With PBEsol, we obtain for PtCuAgZn (space group P4mm) an elastic Debye temperature of 272.9 K.